First-principles data

compound  space group  system  method  remark  work function [eV]
Ti3TaSn2  P-3m1  (10-10) surface, 8.1 Å film  r²SCAN  -  4.3
(100)-oriented ZrNbGa surface  No. 139  3.8-Å-thick slab  r²SCAN  -  3.7
(11-20)-oriented RbPdF6 surface  No. 166  3.9-Å-thick slab  r2SCAN+rVV10  -  9.0
(100)-oriented B3N2As surface  No. 119  4.2-Å-thick slab  HSE  doubtful: the run may have ended in a false, metastable or unconverged electronic or spin state  4.6